First-principles data

D019 ZrNi₃ (space group P6₃/mmc), neutral Zr-site vacancy (VZr), 24-atom host supercell, Ni-rich regime by MACE-MPA-0 (machine-learned potential) => energy of formation 2.59 eV
NiWO4 (space group P2/c), (001) surface, 7.3 Å film by DFT (LDA) => surface formation energy 1.64 J/m2
Bi₂O₂Te, (101) film, film thickness ~8 Å, plane indexed on the ordered lattice, Sb replacing the outermost Bi atoms by DFT (PBEsol) => electron affinity 3.83 eV
TiGeO4 (space group Cmmm), neutral Ti vacancy, 24-atom cell, from the pure elements by vdW-DF (remark: doubtful: it includes the strain energy of another functional's geometry) => energy of formation 14.43 eV
HSnPO₃ (space group Cc), sheet, 2-layer-thick film by TPSS => calculated band gap 3.77 eV
Bi₂InSbTe₆ (space group Pm) by r2SCAN+D4 => calculated band gap 0.16 eV
PdPtCl₄ (space group Pc) by PBE+D3(BJ) => calculated smallest direct gap 1.050 eV
CsCl-type LiHg by DFT (LDA) => DOS near EF (about ±0.2 eV) 0.283 states/eV per atom, mean carrier speed at the Fermi energy 12.58 10⁵ m/s